{"compound": "orthorhombic TaZr2Mg", "space_group": "Pmmm", "method": "DFT (r2SCAN)", "states at the Fermi level [per eV per atom]": 1.17}